DFT results

TeSe$_3$O$_{12}$ [P2, #3] by DFT-LDA (remark: doubtful: it includes the strain energy of another functional's geometry) -> enthalpy of mixing ΔH$_{mix}$ from the Pnna end members TeO$_3$ and SeO$_3$ 8.232 meV atom⁻¹